First-principles data

compound	case	theory	remark	N_contacts/A for Zr(film)–Rh(electrode) [per nm²]	min. contact length (film Zr to electrode Rh) [Å]	average Zr(film)–Rh(electrode) bond length [Å]	N_contacts/A for Hf(film)–Rh(electrode) [per nm²]	min. contact length (film Hf to electrode Rh) [Å]	average Hf(film)–Rh(electrode) bond length [Å]
short-circuited Rh(111)/Hf0.5Zr0.5O2(111)/Rh(111) capacitor with the film in the ferroelectric Pca2_1 phase	6 cation planes thick, ordered alloy, fcc Rh strained to fit the film, abrupt single-domain model, polarization counted from cubic fluorite, with 1 O removed for each outermost cation at its top interface, polarized toward the top interface, at the interface that the polarization points toward	r²SCAN+rVV10	not checked against measurements	17.7	2.44	2.87	22.1	2.52	3.11